compound; case; functional; remark; log10(equilibrium coverage) of the molecularly adsorbed species at 250 °C, as a fraction of sites and with reactions neglected
amorphous HfO2 with 6.7 OH/nm²; butylphosphonic acid adsorbed, lateral cell area 1.19 nm², under 10 Pa of gas; transition-state theory on rev-vdW-DF2//r2SCAN+rVV10; "not checked against measurements; one patch of a glass that a learned potential made"; 0.0
clean (110) surface of tungsten; "bis(cyclopentadienyl)dimethylhafnium adsorbed on a full inhibitor layer of acetylacetone (enol) (bound by Hacac → C5H7O2* + ½ H2; 2.7 per nm²), less one molecule per cell,, lateral cell area 1.48 nm², under 10 Pa of gas"; transition-state theory on r2SCAN+rVV10; "not checked against measurements; with estimated vibrations"; 0.0
amorphous TiO2 with 4.1 OH/nm²; pyridine adsorbed, lateral cell area 1.46 nm², under 10 Pa of gas; transition-state theory on HSE06-D3(BJ)//r2SCAN+rVV10; "not checked against measurements; one patch of a glass that a learned potential made"; -0.4
a-Si3N4 with 4.3 NH2/nm² and 4.3 NH/nm²; "bis(cyclopentadienyl)ruthenium adsorbed on a full inhibitor layer of acetic acid (bound by AcOH + NH2* → C2H3O2* + NH3; 4.3 per nm²), less one molecule per cell,, lateral cell area 1.16 nm², under 10 Pa of gas"; transition-state theory on rev-vdW-DF2//r2SCAN+rVV10; "not checked against measurements; one patch of a glass that a learned potential made; the slab has a lower form; with estimated vibrations"; -6.6
SiOCH model surface of methylated a-SiO2 (2.8 Si-CH3/nm², 1.4 OH/nm²); HCOOH adsorbed, lateral cell area 1.45 nm², under 10 Pa of gas; transition-state theory on ωB97M-V//r2SCAN+rVV10; "not checked against measurements; one patch of a glass that a learned potential made; the slab may have a lower form"; -5.7
amorphous Al2O3 with 7.2 OH/nm²; bis(ethylbenzene)molybdenum adsorbed, lateral cell area 2.22 nm², under 10 Pa of gas; transition-state theory on rev-vdW-DF2//r2SCAN+rVV10; "not checked against measurements; one patch of a glass that a learned potential made; the slab has a lower form"; -5.9
clean (110) surface of molybdenum; "tricarbonyl(cycloheptatriene)molybdenum adsorbed on a full inhibitor layer of butanethiol (bound by BuSH → C4H9S* + ½ H2; 5.9 per nm²), lateral cell area 1.54 nm², under 10 Pa of gas"; transition-state theory on r2SCAN+rVV10; "not checked against measurements; with estimated vibrations"; -10.2
clean (0001) surface of ruthenium; "tricarbonyl(trimethylenemethane)ruthenium adsorbed on a full inhibitor layer of pyridine (bound by pyridine → pyridine*; 2.5 per nm²), less one molecule per cell,, lateral cell area 1.57 nm², under 10 Pa of gas"; transition-state theory on r2SCAN+rVV10; "not checked against measurements; with estimated vibrations"; 0.0
hydroxylated monoclinic ZrO2(-111) with 4.5 bridging OH nm⁻²; "bis(ethylcyclopentadienyl)ruthenium adsorbed on a full inhibitor layer of ethanol (bound by EtOH + OH* → C2H5O* + H2O; 4.5 per nm²), less one molecule per cell,, lateral cell area 1.33 nm², under 10 Pa of gas"; transition-state theory on r2SCAN+rVV10; "not checked against measurements; with estimated vibrations"; -6.5
clean (111) surface of copper; "tetrakis(ethylmethylamido)hafnium adsorbed on a full inhibitor layer of ethanol (bound by EtOH → C2H5O* + ½ H2; 4.7 per nm²), less one molecule per cell,, lateral cell area 1.48 nm², under 10 Pa of gas"; transition-state theory on rev-vdW-DF2//r2SCAN+rVV10; "not checked against measurements; with estimated vibrations"; -9.6
bare TiN(100); "H2O adsorbed on a full inhibitor layer of ethanol (bound by EtOH → C2H5O* + ½ H2; 6.7 per nm²), 1.78 nm² cell, gas at 10 Pa"; transition-state theory on rev-vdW-DF2//r2SCAN+rVV10; "r2SCAN+rVV10 missed its lab check on layers' densities and losses; the reference surface relaxed to a lower form"; -4.5